Simulation summary

## amorphous Ga2O3, Ga atom (with a share of the trapped electrons; neighbours O at 1.88, 1.96, 1.97 and 2.18 Å; nearest metal Ga at 2.41 Å; 3.43 Å from the defect) at interstitial H (charge -1; as a hydroxyl; nearest metals Ga at 2.2 Å, Ga at 2.7 Å, Ga at 3.0 Å, Ga at 3.2 Å and Ga at 3.3 Å)
HSE06 on r2SCAN geometries results
remark: such values missed their lab check; a learned potential made the glass; metals trap two of the electrons, and in HSE06 such forms are almost never as stable as charge +1; includes a lasting rearrangement of the glass
⁷¹Ga C_Q: -27.6 MHz
electric field gradient asymmetry parameter: 0.40

## amorphous indium gallium oxide with an atomic In:Ga ratio of 1:2, Ga atom (bonded to 5 O; 2.49 Å from the defect) at interstitial H (charge +1; as a hydroxyl; nearest metals Ga at 2.5 Å, Ga at 2.6 Å, In at 2.7 Å, Ga at 2.7 Å and In at 2.9 Å)
HSE06 on r2SCAN geometries results
remark: such values missed their lab check; a learned potential made the glass; includes a lasting rearrangement of the glass
⁷¹Ga C_Q: 19.3 MHz

## amorphous In-Ga-Zn oxide (In:Ga:Zn = 5:1:3), Ga atom (bonded to 5 O at 1.87 to 2.07 Å), defect-free, quenched sample 3
HSE06 on r2SCAN geometries results
remark: such values missed their lab check; a learned potential made the glass
⁷¹Ga C_Q: -11.5 MHz

## InGaZnO4 in a low-density amorphous state at 4.75 g/cm³, Ga atom (bonded to 4 O at 1.83 to 1.86 Å), quenched, defect-free, sample ID 3
r2SCAN results
remark: such values missed their lab check; a learned potential made the glass
⁷¹Ga C_Q: 15.7 MHz
electric field gradient asymmetry parameter: 0.65

## amorphous indium gallium oxide with an atomic In:Ga ratio of 1:5, Ga atom (bonded to 4 O; 3.84 Å from the defect) at an O vacancy holding one H (charge +1; as H on metal; the missing O was bonded to 1 In and 2 Ga; nearest metals Ga at 1.8 Å, In at 2.2 Å, Ga at 2.3 Å, Ga at 3.4 Å and Ga at 3.7 Å)
r2SCAN results
remark: such values missed their lab check; a learned potential made the glass
⁷¹Ga C_Q: 13.8 MHz
electric field gradient asymmetry parameter: 0.46

## amorphous gallium zinc oxide with an atomic Ga:Zn ratio of 5:1, Ga atom (bonded to 4 O at 1.82 to 1.97 Å), quenched, defect-free, sample ID 1
r2SCAN results
remark: such values missed their lab check; a learned potential made the glass
⁷¹Ga C_Q: 21.2 MHz
electric field gradient asymmetry parameter: 0.88

## amorphous In-Ga-Zn-O (In:Ga:Zn = 1:4:1), Ga atom (bonded to 4 O at 1.81 to 1.85 Å), quenched, defect-free, sample ID 2
HSE06 on r2SCAN geometries results
remark: such values missed their lab check; a learned potential made the glass
⁷¹Ga C_Q: 15.4 MHz

## amorphous In-Ga-Zn-O (In:Ga:Zn = 2:1:1), Ga atom (bonded to 5 O; 3.54 Å from the defect) at interstitial H (charge -1; as a hydroxyl; nearest metals In at 2.8 Å, In at 2.8 Å, In at 2.9 Å, In at 3.0 Å and In at 3.1 Å)
HSE06 on r2SCAN geometries results
remark: such values missed their lab check; a learned potential made the glass; it may ionize in a larger cell; metals trap two of the electrons, and in HSE06 such forms are almost never as stable as charge +1; includes a lasting rearrangement of the glass
⁷¹Ga C_Q: -12.1 MHz

## amorphous In-Ga-Zn-O (In:Ga:Zn = 3:1:2), Ga atom (bonded to 4 O at 1.82 to 1.93 Å), quenched, defect-free, sample ID 5
r2SCAN results
remark: such values missed their lab check; a learned potential made the glass; the sign means little, as η is near 1
⁷¹Ga C_Q: 16.0 MHz
electric field gradient asymmetry parameter: 0.96

## amorphous gallium zinc oxide with an atomic Ga:Zn ratio of 1:5, Ga atom (bonded to 4 O; 3.09 Å from the defect) at an O vacancy (charge +2; the missing O was bonded to 1 Ga and 2 Zn; nearest metals Zn at 2.3 Å, Zn at 2.6 Å, Zn at 2.7 Å, Zn at 2.7 Å and Ga at 3.1 Å)
LAK on r2SCAN geometries results
remark: such values missed their lab check; a learned potential made the glass; includes a lasting rearrangement of the glass
⁷¹Ga C_Q: 25.9 MHz

## amorphous indium gallium oxide with an atomic In:Ga ratio of 3:1, Ga atom (bonded to 4 O; 3.82 Å from the defect) at an O vacancy (charge 0; the missing O was bonded to 2 In and 1 Ga; nearest metals Ga at 1.6 Å, In at 2.2 Å, In at 2.6 Å, Ga at 3.0 Å and In at 3.6 Å)
r2SCAN results
remark: such values missed their lab check; a learned potential made the glass; the sign means little, as η is near 1
⁷¹Ga C_Q: -10.9 MHz
electric field gradient asymmetry parameter: 0.96

## amorphous In-Ga-Zn-O (In:Ga:Zn = 1:3:2), Ga atom (bonded to 4 O; 2.53 Å from the defect) at an O vacancy (charge +2; the missing O was bonded to 1 In, 1 Ga and 1 Zn; nearest metals In at 2.2 Å, Ga at 2.5 Å, Zn at 2.7 Å, Zn at 3.0 Å and Ga at 3.8 Å)
HSE06 on r2SCAN geometries results
remark: such values missed their lab check; a learned potential made the glass; includes a lasting rearrangement of the glass; the sign means little, as η is near 1
⁷¹Ga C_Q: 19.9 MHz

## amorphous In-Ga-Zn oxide (In:Ga:Zn = 2:2:1), Ga atom (bonded to 5 O; 2.88 Å from the defect) at interstitial H (charge -1; as a hydroxyl; nearest metals Ga at 2.3 Å, In at 2.7 Å, Ga at 2.9 Å, In at 2.9 Å and Ga at 2.9 Å)
LAK on r2SCAN geometries results
remark: such values missed their lab check; a learned potential made the glass; metals trap two of the electrons, and in HSE06 such forms are almost never as stable as charge +1
⁷¹Ga C_Q: -19.8 MHz

## amorphous In-Ga-Zn-O (In:Ga:Zn = 1:1:2), Ga atom (bonded to 4 O; 3.84 Å from the defect) at an O vacancy holding one H (charge -1; as H on metal; the missing O was bonded to 1 Ga and 2 Zn; nearest metals Zn at 1.6 Å, Zn at 1.9 Å, Ga at 2.0 Å, Zn at 2.9 Å and Ga at 3.3 Å)
LAK on r2SCAN geometries results
remark: such values missed their lab check; a learned potential made the glass; it may ionize in a larger cell; metals trap two of the electrons, and in HSE06 such forms are almost never as stable as charge +1; the sign means little, as η is near 1
⁷¹Ga C_Q: 22.1 MHz

## amorphous gallium zinc oxide with an atomic Ga:Zn ratio of 1:2, Ga atom (bonded to 4 O; 3.93 Å from the defect) at an O vacancy holding two H (charge 0; as two H on metals; the missing O was bonded to 2 Ga and 1 Zn; nearest metals Ga at 1.8 Å, Zn at 2.0 Å, Zn at 2.5 Å, Zn at 2.6 Å and Zn at 3.5 Å)
HSE06 on r2SCAN geometries results
remark: such values missed their lab check; a learned potential made the glass; includes a lasting rearrangement of the glass
⁷¹Ga C_Q: 15.0 MHz

## amorphous In-Ga-Zn-O (In:Ga:Zn = 1:2:1), Ga atom (bonded to 4 O; 2.42 Å from the defect) at interstitial H (charge +1; as a hydroxyl; nearest metals Ga at 2.4 Å, Ga at 2.4 Å, Ga at 2.7 Å, Ga at 2.8 Å and Ga at 3.2 Å)
HSE06 on r2SCAN geometries results
remark: such values missed their lab check; a learned potential made the glass; includes a lasting rearrangement of the glass
⁷¹Ga C_Q: 20.6 MHz

## amorphous In-Ga-Zn-O (In:Ga:Zn = 3:2:1), Ga atom (bonded to 5 O; 3.49 Å from the defect) at an O vacancy (charge +2; the missing O was bonded to 2 In and 2 Ga; nearest metals In at 2.2 Å, Ga at 2.2 Å, Ga at 2.3 Å, In at 2.4 Å and In at 3.0 Å)
HSE06 on r2SCAN geometries results
remark: such values missed their lab check; a learned potential made the glass; includes a lasting rearrangement of the glass
⁷¹Ga C_Q: 32.7 MHz

## amorphous Ga-Zn oxide (Ga:Zn = 2:1), Ga atom (bonded to 5 O; to 4 O without the defect; 3.74 Å from the defect) at interstitial H (charge -1; as H on metal; nearest metals Ga at 1.7 Å, Ga at 1.8 Å, Ga at 3.2 Å, Ga at 3.3 Å and Ga at 3.6 Å)
HSE06 on r2SCAN geometries results
remark: such values missed their lab check; a learned potential made the glass; usually not the lowest form at this charge; includes a lasting rearrangement of the glass
⁷¹Ga C_Q: 12.6 MHz